We ran LDA on a 2D slab of NbSeTe (remark: doubtful) and found that its E_vac − E_F is 5.3 eV.
When a 2D slab of PbSe2Sn (2L, parallel, top-layer Pb over bottom-layer Sn) is calculated with HISS (remark: doubtful), the E_vac − E_F is 5.7 eV.
When a 2D slab of ordered Sn0.5Ge0.5Te (two monolayers stacked with a 180° twist, tin above germanium) is calculated with vdW-DF2 (remark: doubtful), the E_vac − E_F is 4.8 eV.
We ran LDA on a 2D slab of AsCo2Te2 and found that its E_vac − E_F is 4.8 eV.
We ran mBEEF on a sheet of InSb2Se (remark: doubtful) and found that its E_vac − E_F is 5.7 eV.
We ran r2SCAN+D3(BJ) on a sheet of Ni3GaTe2 (two layers, parallel, Te over Te) and found that its E_vac − E_F is 4.4 eV.
We ran r2SCAN+D3(BJ) on a 2D slab of BiHfTe (parallel bilayer, Te-on-Te stacking) (remark: doubtful) and found that its E_vac − E_F is 4.7 eV.
We ran LDA on a 2D slab of MnSeTe (2L, parallel, top-layer Se over bottom-layer Mn) (remark: doubtful) and found that its E_vac − E_F is 4.8 eV.
We ran TASK on a 2D slab of S2SnZn (parallel-stacked bilayer with S in the hollow position) (remark: doubtful) and found that its E_vac − E_F is 2.5 eV.
We ran r2SCAN+D3(BJ) on a 2D slab of CNbSe2Ta (two monolayers stacked with a 180° twist, selenium above niobium) (remark: doubtful) and found that its E_vac − E_F is 5.1 eV.
When a sheet of CoSe (two layers, turned 180°, Se over Co) is calculated with HSEsol (remark: doubtful), the E_vac − E_F is 4.7 eV.
When a 2D slab of AsNi2Se2 (double layer, interlayer rotation 180°, Se–Se eclipsed across the interface) is calculated with HSE06+D3(BJ), the E_vac − E_F is 5.5 eV.